Computed values

rev-vdW-DF2//r2SCAN+rVV10 run on clean Cu(111) surface, full inhibitor layer of acetone (bound by acetone → C3H5O* + ½ H2), lateral cell area 1.48 nm², 4.7 molecules per square nanometre (remark: r2SCAN+rVV10 missed its lab check on layers' densities and losses; the full layer is unfavourable at 200 °C and 100 Pa) finished: mean reaction energy per molecule = 0.10 eV, reaction energy of putting back the most weakly held molecule = 0.13 eV
optB88-vdW//r2SCAN+rVV10 run on OH-terminated amorphous Al₂O₃ (7.2 OH nm⁻²), full inhibitor layer of ethanethiol (bound by EtSH + OH* → C2H5S* + H2O), lateral cell area 1.11 nm², 4.5 molecules per square nanometre (remark: r2SCAN+rVV10 missed its lab check on layers' densities and losses; one patch of a glass that a learned potential made; the full layer is unfavourable at 200 °C and 100 Pa; the slab has a lower form) finished: mean reaction energy per molecule = 0.10 eV, reaction energy of putting back the most weakly held molecule = 0.05 eV
r2SCAN+rVV10 run on amorphous Si3N4 with 4.3 NH2 and 4.3 NH per nm², full inhibitor layer of (3-aminopropyl)triethoxysilane (bound by APTES → SiC9H22NO3* + H*, opening a bond of the surface), 1.16 nm² cell, 1.7 molecules per nm² (remark: this method missed its lab check on layers' densities and losses; one patch of a glass that a learned potential made; sensitive to the site; the slab has a lower form; this layer may not form) finished: mean reaction energy per molecule = -1.72 eV, reaction energy of putting back the most weakly held molecule = -2.07 eV
optB88-vdW//r2SCAN+rVV10 run on OH-terminated amorphous SiO₂ (4.1 OH nm⁻²), full inhibitor layer of pivalic acid (bound by tBuCOOH + OH* → C5H9O2* + H2O), lateral cell area 1.45 nm², 2.8 molecules per square nanometre (remark: r2SCAN+rVV10 missed its lab check on layers' densities and losses; one patch of a glass that a learned potential made; the slab has a lower form) finished: mean reaction energy per molecule = -0.18 eV, reaction energy of putting back the most weakly held molecule = -0.16 eV